trigonal ordered In0.5Ga0.5Se0.5Te0.5 in P3m1, N-on-Se substitution (NSe) (next to 3 In), 1 out of 8
functional: PBE+D3(BJ)
substitution energy: 2.6 eV

Mo4S4SeTe3 in Cm, Nb substituting for Mo (next to 4 S and 2 Se), 1 in 8
functional: DFT (r2SCAN)
remark: doubtful: it includes the strain energy of another functional's geometry
substitution energy: -1.2 eV

CuAu-type In0.5Ga0.5P, S-on-P substitution (SP), 1 out of 16
functional: PBE+D3
remark: doubtful: it includes the strain energy of another functional's geometry
substitution energy: 0.2 eV

cubic Ti4GeC3 in P-43m, Sb-on-Ge substitution (SbGe), 1 out of 4
functional: DFT (PBE)
substitution energy: 0.0 eV

Ga2AlP2As in P3m1, Te substituting for As, 1 in 4
functional: PET-OMat-S (machine-learned potential)
substitution energy: 0.7 eV

orthorhombic GaAl5As6 in Pmm2, Sn-on-As substitution (SnAs) (site 2 of 4), 1 out of 12
functional: PET-OMAD-S (machine-learned potential)
substitution energy: 1.8 eV

ZrSnSSe3 in Cm, Ta substituting for Zr (site 2 of 2), 1 in 6
functional: PBE+D3(BJ)
substitution energy: 1.8 eV

Ba2SnTiO6 in Fm-3m, Ni substituting for Ti, 1 in 4
functional: DFT (PBEsol)
substitution energy: 9.0 eV

β-indium monoselenide in P6_3/mmc, Sn-on-In substitution (SnIn), 1 out of 16
functional: PBE+D3
remark: doubtful: it includes the strain energy of another functional's geometry
substitution energy: 1.1 eV

WMo3N4 in Fmm2, C substituting for N (next to 5 Mo and 1 W), 1 in 12
functional: DFT (PBE)
remark: doubtful: it includes the strain energy of another functional's geometry
substitution energy: 0.1 eV

2H-tungsten disulphide in P6_3/mmc, Nb-on-W substitution (NbW), 1 out of 8
functional: MACE-MPA-0 (machine-learned potential)
remark: doubtful: it includes the strain energy of another functional's geometry
substitution energy: -0.1 eV

rhombohedral Ti2Fe4InAs in R-3m, Pb-on-In substitution (PbIn), 1 out of 4
functional: DFT (PBE)
substitution energy: 1.2 eV

hexagonal HCdOCl in P6_3mc, Ag-on-Cd substitution (AgCd), 1 out of 8
functional: DFT (r2SCAN)
remark: doubtful: it includes the strain energy of another functional's geometry
substitution energy: 3.0 eV

2H beta-gallium(II) selenide, C-on-Ga substitution (CGa), 1 out of 16
functional: optB88-vdW
remark: doubtful: it includes the strain energy of another functional's geometry
substitution energy: 4.9 eV

chalcopyrite silver aluminum disulfide in I-42d, Co-on-Ag substitution (CoAg), 1 out of 8
functional: MACE-MPA-0 (machine-learned potential)
substitution energy: 0.8 eV

α′-Ag3In in Pm-3m, Cd substituting for Ag, 1 in 24
functional: DFT (r2SCAN)
remark: doubtful
substitution energy: 0.0 eV